Simulation summary

Calculations on the C<sub>i</sub>–O<sub>i</sub> center in 4H-SiC (4H polytype, charge -1, spin 1/2, about Cs symmetry, nucleus: C with 4 Si at 1.84 to 1.91 Å, 2.74 Å from the atom with the most spin, mean of 2 alike) with r²SCAN on HSE06 geometries yield a net spin on the atom (in its Voronoi cell) of 0.029 electrons.
Calculations on a Ga atom (bonded to 4 O; 3.02 Å from the defect) at interstitial H (charge +1; as a hydroxyl; nearest metals Ga at 2.4 Å, Ga at 2.5 Å, Zn at 2.7 Å, Ga at 3.0 Å and Ga at 3.1 Å) in InGaZnO<sub>4</sub> (amorphous) with LAK on r²SCAN geometries (remark: such values missed their lab check; a learned potential made the glass) yield a quadrupole coupling C_Q of ⁷¹Ga of 9.7 MHz.
With HSE06+rVV10 on r²SCAN+rVV10 geometries, we obtain for Rh single atom on a free-standing 1H-WS<sub>2</sub> monolayer with a single O-for-S substitution in the top S layer (remark: not checked against measurements) a barrier to pass through the sheet from where it lands (from above) of 4.40 eV and a barrier to pass through the sheet from where it lands (from below) of 4.70 eV.
With HSE06+rVV10 on r²SCAN+rVV10 geometries, we obtain for single Au atom on Se-deficient freestanding monolayer 1T-PtSe<sub>2</sub>, with a closest pair of Se atoms removed from the top and bottom surfaces (adatom at its adsorption site, supercell with 46 sheet atoms) a highest filled level relative to the vacuum (on the atom's side) of -5.41 eV and a lowest empty level relative to the vacuum (on the atom's side) of -4.37 eV.
With rev-vdW-DF2, we obtain for an ordered monolayer of the thiol C10H5F17S (R-SH → RS* + ½ H2, R = 1H,1H,2H,2H-perfluorodecyl) on pristine W(110) (remark: this kind of calculation missed its lab check) a packing density with the lowest energy per molecule (out of 2.36, 2.83 and 3.54) of 2.36 molecules/nm².
With transition-state theory on rev-vdW-DF2//r²SCAN+rVV10, we obtain for MoO2Cl2 adsorbed on a full inhibitor layer of dichlorodimethylsilane (bound by SiMe2Cl2 + H* → SiC2H6Cl* + HCl; 2.8 per nm²), less one molecule per cell, on a-SiO<sub>2</sub> (4.1 OH/nm²) (1.45 nm² of surface per supercell) (remark: not checked against measurements; one patch of a glass that a learned potential made; the slab has a lower form; with estimated vibrations) a log10 of the rate constant of molecular desorption in s⁻¹ (250 °C) of 12.8.
With r²SCAN+rVV10, we obtain for NiCp2 adsorbed on amorphous HfO2 with 6.7 OH per nm² (0.84 intact molecules per nm²) (remark: not checked against measurements; one small patch, and a learned potential made the glass) an adsorption energy (negative if bound) of -1.03 eV.
With PBE0-D3(BJ)//ωB97X-D3(BJ), we obtain for the gas-phase dissociative ionization e⁻ + MgCp(NCO) → MgCp + NCO⁺ + 2 e⁻ (remark: not checked against measurements) a thermochemical threshold energy at 0 K of 16.45 eV.